First-principles data

PdNiCuIn2(11-20) surface (P3m1) (6.4 Å film) was studied in PBEsol, where its surface energy σ equals 1.17 J/m². Within HSE12s, O on the C site (site 3 of 3) in Zr2Ta3C5 (R-3m) (6.67% O) is found to have a DOS near EF (about ±0.4 eV) of 0.191 states/eV per atom. PdPt3Cu2Al2 (Fmm2) was studied in HSE06, where its longitudinal wave velocity of the polycrystalline aggregate equals 4.716 km/s, its S-wave velocity of the polycrystalline material equals 2.363 km/s and its Debye temperature derived from elastic moduli equals 329.5 K. NbAu2 (P6/mmm) was studied in r²SCAN+rVV10, where its DOS near EF (about ±0.4 eV) equals 0.335 states/eV per atom. Ni3In4(110) surface (C2/m) (7.8 Å film) was studied in HISS (remark: doubtful), where its DOS near EF (about ±0.2 eV) equals 0.436 states/eV per atom. The (11-20) surface of KTlCl2 (R3m) (6.5 Å film) was studied in HSE06, where its calculated Eg (direct) equals 4.715 eV. Experiment gives YTiO3 (Pnma) an ordered moment of 0.77 μB (powder, for Ti, low temperature, neutron diffraction). Within LDA, perovskite YTiO3 is found to have a largest single-site spin moment (m_max) of 0.928 μB. Within r²SCAN+D3(BJ)-ATM, CsTlCu2Cl4 (I222) is found to have a calculated energy gap of 3.03 eV.